transition-state theory on RPBE//r²SCAN+rVV10 run on Cl-covered Si(001)-2×1, reaction SiCl2(g) + Cl* → SiCl3* (insertion in a surface bond) at a surface Ge atom next to Ge, 2.36 nm² cell (remark: not checked against measurements) finished: log10 r (r in s⁻¹ per free site), from the gas phase at 1 Torr and 400 °C = -5.4, log10 r (r in s⁻¹ per free site), from the gas phase at 1 Torr and 600 °C = -3.8, log10 r (r in s⁻¹ per free site), from the gas phase at 1 Torr and 800 °C = -2.7, log10 r (r in s⁻¹ per free site), from the gas phase at 1 Torr and 1000 °C = -2.0
optB88-vdW//rev-vdW-DF2 run on WF* → W* + F* on W(110) (remark: the same calculation in rev-vdW-DF2 missed its lab check) finished: reaction barrier measured from the adsorbed reactant = 0.93 eV
r2SCAN run on monoclinic hafnium oxide, O_i-O_i associate, charge state +2 (remark: such values missed their lab check) finished: initial-state ΔBE(O 1s) vs. defect-free crystal (single atom at r = 0.4 Å from defect center) = 3.62 eV, oxygen 1s initial-state core-level shift (CLS) in binding energy with respect to the pristine crystal, for the one atom with the lower value among 2 inequivalent types 1.9 Å from the center of the defect = 2.43 eV, initial-state O 1s core-level binding energy shift relative to the pristine crystal for an atom 1.9 Å from the defect center (higher value of 2 inequivalent site types at that distance) = 5.90 eV, initial-state ΔBE(O 1s) vs. defect-free crystal (single atom at r = 2.6 Å from defect center) = 0.41 eV, initial-state ΔBE(O 1s) vs. defect-free crystal (single atom at r = 2.7 Å from defect center) = 3.75 eV, O 1s EB(defective) − EB(pristine), initial state only, single atom, 3rd highest value of 3 kinds of site at 2.9 Å from the defect centre = 0.45 eV
optB88-vdW//rev-vdW-DF2 run on the reaction AlHCl2* → AlHCl* + Cl* on Al/Co-terminated CoAl(110) (remark: this method puts whole depositions too far uphill) finished: energy change of the surface reaction, each species adsorbed on its own = -0.21 eV
LDA run on Mg/Hf co-substituted wurtzite-type AlN with cation fractions x_Mg = 12.5% and x_Hf = 12.5% and the dopants fully segregated to every second cation plane normal to [0001], Al36Mg6Hf6N48 supercell, cell relaxed to zero stress, no domain walls (remark: not checked against measurements) finished: C11 = 324 GPa, C12 = 138 GPa, C13 = 123 GPa, C33 = 276 GPa, C44 = 94 GPa
ωB97X-D3(BJ) run on gaseous Ta(NtBu)F3⁻, doublet, anion of: (tert-butylimido)trifluorotantalum finished: lowest Hirshfeld atomic spin density among the F atoms = 0.03, most positive spin population of an individual fluorine atom from Hirshfeld analysis = 0.04
r2SCAN run on Ta2AlC (P63/mmc), point defect Co_Ta finished: magnetic moment on the Co atom = 1.56 Bohr magnetons, defect relaxation volume = -3.8 Å^3, d_min(Co-C) = 2.14 Å, d_min(Co-Al) = 2.77 Å
optB88-vdW//rev-vdW-DF2 run on reaction Ru(tmm)(CO)3* + O* → Ru(CO)3* + CH2C(CH2)CH2O* on Ru(0001) precovered with 10.1 O per nm², 1.59 nm² cell, tmm: trimethylenemethane (remark: the same calculation in rev-vdW-DF2 missed its lab check on clean surfaces' barriers; the barrier may be far too high, as the path may not begin at the reactant's lowest pose; the barrier may be too low, as DFT didn't follow the whole path; DFT didn't follow the whole path) finished: reaction barrier referenced to the separately adsorbed reactants = 2.13 eV